Task: estimate the r²SCAN+rVV10 result for anatase TiO2 co-doped with 1 Nd on Ti and 1 F on O sites per 16 formula units (minimum-energy configuration among those examined, symmetry P1, at zero applied stress) (remark: not checked against measurements).
Answer: effective coordination number of Nd 5.8, largest displacement of Nd from its ideal site 0.05 Å, largest displacement of O from its ideal site 0.51 Å and largest displacement of F from its ideal site 0.78 Å